{"compound": "monoclinic HfO2", "space_group": "P21/c", "system": "Mg on Hf's site, in its lowest form at each charge", "method": "DD-r²SCAN", "remark": "not checked against measurements", "ε(0/2-) − Ev [eV]": 1.69, "pressure coefficient of the energy separation from the VBM up to the (0/-2) level [meV/GPa]": 8, "pressure derivative of the (0/-2) level depth below the conduction-band minimum [meV/GPa]": -1}
{"compound": "a-TiO2 with an OH site density of 4.1 sites/nm²", "system": "reaction O-[C3H9Si]* + MoCl5 → O-MoCl4* + [C3H9Si]Cl at a full inhibitor layer of (dimethylamino)trimethylsilane (bound by SiMe3(NMe2) + H* → SiC3H9* + C2H7N; 3.4 per nm²), 1.46 nm² surface unit cell, gas-phase pressure of 10 Pa", "method": "transition-state theory on r²SCAN+rVV10", "remark": "not checked against measurements; a surface atom is drawn up, over an unknown barrier; an unconfirmed saddle; one patch of a glass that a learned potential made; other bonds change too; with estimated vibrations", "Arrhenius parameter Ea for the rate constant from the adsorbed state at 400 °C [eV]": 0.80, "base-10 logarithm of the Arrhenius A factor for reaction from the adsorbed precursor state in s⁻¹ at 400 °C": 11.5, "log10(k/s⁻¹) from the adsorbed state at 400 °C": 5.5, "log10 kr (reverse reaction, kr in s⁻¹) at 400 °C": 7.4, "log10 γ (γ = reaction probability per collision) at 400 °C": -8.2}
{"compound": "amorphous SiO2 with 4.1 OH per nm²", "system": "reaction O-H* + Ru(dmbd)(CO)3 → O-Ru(CO)3(dmbd·H)* (Ru(dmbd)(CO)3 = tricarbonyl(2,3-dimethylbutadiene)ruthenium) at a full inhibitor layer of (dimethylamino)trimethylsilane (bound by SiMe3(NMe2) + H* → SiC3H9* + C2H7N; 2.8 per nm²), less one molecule per cell,, 1.45 nm² cell, gas at 10 Pa", "method": "transition-state theory on ωB97M-V//r²SCAN+rVV10", "remark": "not checked against measurements; one patch of a glass that a learned potential made; the slab has a lower form; with estimated vibrations", "Arrhenius parameter Ea for the rate constant from the adsorbed state at 250 °C [eV]": 2.30, "log10(k/s⁻¹) from the adsorbed state at 250 °C": -11.1, "log10 kr (reverse reaction, kr in s⁻¹) at 250 °C": 1.5, "log10(r_fwd / s⁻¹) per site at 250 °C, reverse reaction neglected": -19.5}
{"compound": "non-crystalline InGaZnO4", "system": "Ga atom (bonded to 4 O; 3.70 Å from the defect) at an O vacancy (charge +2; the missing O was bonded to 3 In and 1 Ga; nearest metals In at 2.2 Å, Ga at 2.2 Å, In at 2.4 Å, In at 2.9 Å and Zn at 3.5 Å)", "method": "HSE06 on r²SCAN geometries", "remark": "such values missed their lab check; a learned potential made the glass", "⁷¹Ga quadrupole coupling C_Q (eQV_zz/h) [MHz]": -14.3}
{"compound": "the reaction TaCp(CO)4(g) + 4 SiH3Cl(g) → TaSi2(s) + 2 SiH2Cl2(g) + 5/2 C2H4(g) + 4 CO(g) + 3/2 H2(g)", "method": "ωB97M(2) with measured sublimation enthalpies and rev-vdW-DF2's formation energy of the solid", "remark": "the same calculation in ωB97M-V missed its lab check", "ΔH(298 K) of reaction [eV]": 1.02}
{"compound": "clean (001) surface of silicon with 2×1 periodicity", "system": "reaction GaCl3(g) → GaCl2* + Cl* (dissociative adsorption; the two halves go to the two atoms of one dimer) at whichever two nearby dimer atoms give the lowest path (bare Si and bare Si), surface cell area 2.36 nm²", "method": "r²SCAN+rVV10", "remark": "not checked against measurements", "reaction energy with the separated reactants as the zero of energy, to the product [eV]": -2.95}
{"compound": "glassy MgSiO3", "system": "reaction Mg-O + H2O → Mg-OH + H-O of one molecule with one Mg-O bond, one typical site with d(Mg–O) = 1.99 Å, CN(attacked Mg) = 5 O, CN(leaving O) = 1 Si + 2 Mg, angles at O = 121° and 145° to this bond", "method": "PBE0-D3(BJ) on r²SCAN+rVV10 geometries", "remark": "barely checked against measurements; a learned potential made the glass; other bonds change too; probably about 0.2 eV too low, to judge by coupled cluster on molecules; the search is unsure in glasses with a metal; includes the molecule's move from another atom, where it may react more easily; the attacked bond doesn't fully break; the product is barely a minimum", "activation energy relative to the molecule's lowest-energy state next to the bond [eV]": 0.83}
{"compound": "SiFCH3* dissociation into CH3* and SiF* on Ir(111)", "method": "harmonic transition-state theory on optB88-vdW//rev-vdW-DF2", "remark": "the same calculation in rev-vdW-DF2 missed its lab check on barriers", "log10 kf(200 °C) in s⁻¹": 6.9, "log10 kf(300 °C) in s⁻¹": 7.8, "log10 kf(400 °C) in s⁻¹": 8.4, "base-10 logarithm of the per-site reverse rate constant in s⁻¹ at 300 °C and unit coverages": 6.7}
{"compound": "vacant O site in a stack of (010)-oriented monoclinic ZrO2 between TiN(001) contacts with 5.5×10¹⁴ more O atoms per cm²", "system": "within the monoclinic ZrO2 layer, d = 4.4 Å from the electrode's outermost plane, interface 1, 4 Zr neighbours, 9.2×10¹³ cm^-2", "method": "r2SCAN", "remark": "one site in one model; only metastable here", "Bader electron transfer from the defect to the electrode": 0.38, "shortest cross-vacancy Zr-Zr distance [angstrom]": 3.54}
{"compound": "amorphous GaZnO_x (Ga/Zn = 5/1)", "system": "O atom (bonded to 3 Ga and 1 Zn at 1.84 to 2.29 Å), quenched, defect-free, sample ID 2", "method": "r²SCAN with semicore states", "remark": "such values missed their lab check; a learned potential made the glass; the sign means little, as η is near 1", "¹⁷O QCC (C_Q) [MHz]": 3.56}
{"compound": "non-crystalline Ga2O3", "system": "Ga atom (bonded to 6 O; 3.52 Å from the defect) at interstitial H (charge +1; as a hydroxyl; nearest metals Ga at 2.3 Å, Ga at 2.4 Å, Ga at 2.4 Å, Ga at 2.8 Å and Ga at 3.0 Å)", "method": "HSE06 on r²SCAN geometries", "remark": "such values missed their lab check; a learned potential made the glass", "⁷¹Ga quadrupole coupling C_Q (eQV_zz/h) [MHz]": -13.5}
{"compound": "Mo(110), with half a layer of O in threefold hollows (2×1)", "system": "C atom (bonded to 2 H, C and Ru) of intact adsorbed RuCpEt(CO)2, coverage 0.89 per nm²", "method": "r²SCAN ΔSCF on r²SCAN+rVV10 geometries", "remark": "its lab check passed, but had no case like this", "EB(C 1s) (EF = 0, calibrated to one experimental line) [eV]": 283.26}
{"compound": "V3Co", "space_group": "Pm-3n", "system": "r2SCAN structure", "method": "PBEsol + Boltzmann transport with a constant mean free path", "remark": "not checked against measurements", "relative resistivity change in a transverse magnetic field (orbital effect, averaged over three axes, B times mean free path of 100 T nm) [%]": 0.97, "relative resistivity change in a transverse magnetic field (orbital effect, averaged over three axes, B times mean free path of 1000 T nm) [%]": 24, "relative resistivity change from orbital motion in a longitudinal magnetic field, averaged over three axes at Bℓ = 100 T nm [%]": 0.47, "relative resistivity change from orbital motion in a longitudinal magnetic field, averaged over three axes at Bℓ = 1000 T nm [%]": 4.7}
{"compound": "bare TiN(100)", "system": "(1-ethyl-1,4-cyclohexadiene)(ethylbenzene)ruthenium adsorbed on a full inhibitor layer of bis(dimethylamino)dimethylsilane (bound by SiMe2(NMe2)2 → SiC4H12N* + C2H6N*; 1.1 per nm²), 1.78 nm² cell, gas at 10 Pa", "method": "transition-state theory on rev-vdW-DF2//r²SCAN+rVV10", "remark": "not checked against measurements; its electronic state is in doubt; with estimated vibrations", "base-10 logarithm of the equilibrium fractional coverage of the intact adsorbate at 250 °C, without reactions": -9.5}
{"compound": "Si-terminated fluorite CoSi2(111) / about 10 Å of melt-quenched TaN / Si-terminated fluorite CoSi2(111) junction", "system": "mean of 3 small samples, listed from the bottom up, close-packed rows parallel, the two leads aligned", "method": "r2SCAN", "remark": "this method missed its lab check; a learned potential made the glass", "rigid work of separation at the weakest rigid cut [J m-2]": 3.43, "W_sep (relaxed) at the weakest rigid cut [J m-2]": 3.08}
{"compound": "beta-trisilicon tetranitride", "system": "O interstitial, global-minimum configuration found for each charge state", "method": "HSE06", "remark": "a doubtful state; not checked against measurements", "relaxation volume in charge state -2 with the Fermi level at the valence band maximum [Å3]": 3.8, "trace of the relaxation volume tensor for q = -2, EF at the CBM [Å3]": -0.7, "change in formation energy per unit tensile biaxial strain in the (001) plane for charge state -2 with the Fermi level at the valence band maximum [meV/%]": -133, "dE_f/dε for uniaxial stress ∥ [100] (ε > 0 in tension, q = -2, EF = E_VBM, min. over orientations) [meV/%]": -145, "upper limit over orientations of the formation energy vs. tensile strain slope, uniaxial stress along [100], charge -2, Fermi energy at the valence band edge [meV/%]": 70}
{"compound": "O2_ad → 2 O_ad on Ni(111)", "method": "r²SCAN+rVV10//rev-vdW-DF2", "remark": "not checked against measurements", "reaction energy with each species adsorbed separately [eV]": -3.46}
{"compound": "oxygen-vacancy–sulfur complex near the interface of an amorphous Al2O3 film on amorphous InGaZnO4", "system": "depth in a-Al2O3 = 0.6 Å, relative to interface 1", "method": "r2SCAN", "remark": "one site in one model; a lower structure may be missing; includes a wider rearrangement of the stack; its depth differs with its charge; not checked against measurements", "passivation reaction energy (negative if exothermic) exchanging atoms with orthorhombic S8 (Fermi level at mid-gap of amorphous InGaZnO4) [eV]": 1.65, "reaction energy of defect + H2S → passivated defect + H2 (negative if exothermic), Fermi level at mid-gap of amorphous InGaZnO4 [eV]": 1.93}
{"compound": "gaseous MoF2", "system": "name: molybdenum difluoride", "method": "binary-encounter-Bethe (BEB) theory on Hartree-Fock orbitals with an ωB97M-V threshold", "remark": "not checked against measurements; Hartree-Fock's electronic state may differ from DFT's", "electron-impact ionisation rate coefficient for Maxwellian electrons at kT = 2 eV [m³/s]": 1.6e-16, "electron-impact ionisation rate coefficient for Maxwellian electrons at kT = 3 eV [m³/s]": 1.1e-15, "electron-impact ionisation rate coefficient for Maxwellian electrons at kT = 5 eV [m³/s]": 7e-15, "electron-impact ionisation rate coefficient for Maxwellian electrons at kT = 10 eV [m³/s]": 3.8e-14}
{"compound": "conversion of [TaO(C2H4NO2)(OH)2(H2O)] to [TaO(C2H4NO2)2(OH)(H2O)] in water with uptake of C2H5NO2 and release of H2O", "system": "ligand, in any protonation state: glycinate", "method": "LC-ωPBE-D3(BJ)/SMD//B3LYP-D4 with no outer waters", "remark": "not checked against measurements, and ωB97M-V/SMD's mean absolute error on binding constants is 8.1 log units", "log Keq at 25 °C": 2.5}
{"compound": "otherwise H-passivated 4H-SiC(000-1) surface with bilayer-high steps", "system": "reaction SiH2Cl* + H* → SiH2* + HCl(g) (elimination from an adsorbed fragment; the group's Cl leaves with the other site's H, and its Si atom bonds to that site) at two neighbouring atoms of a step's edge (Si-SiH2Cl and Si-H), surface cell area 2.62 nm²", "method": "HSE06-D3(BJ)//r²SCAN+rVV10", "remark": "not checked against measurements", "forward reaction barrier, Ea,fwd [eV]": 2.61, "Ea,rev (from adsorbed products) [eV]": 0.52}
{"compound": "gaseous BCl2(NH2)", "system": "name: aminodichloroborane", "method": "PBE0-D3(BJ)//ωB97X-D3(BJ)", "remark": "not checked against measurements; the ion is at best metastable; a dipole-bound anion wouldn't show in this basis", "adiabatic electron affinity [eV]": -0.58}
{"compound": "aqueous equilibrium C6H21N4³⁺ ⇌ C6H20N4²⁺ + H⁺", "system": "ligand, in any protonation state: triethylenetetramine", "method": "DLPNO-CCSD(T)/CBS//B3LYP-D4 plus ωB97M-V/SMD solvation with no outer waters and a literature proton hydration energy", "remark": "the same calculation in ωB97M-V/SMD missed its lab check; the method's mean absolute error on like measurements is 3.2 log units", "−log Ka at 25 °C": 5.1}
{"compound": "Y on W's site in free-standing monolayer 2H-WS2", "method": "HSE06", "remark": "a further charge may be stable", "preferred charge state when the Fermi level lies at the middle of the band gap [e]": -1, "upper end of the range of stable charges [e]": 0.00, "minimum stable charge state [e]": -2}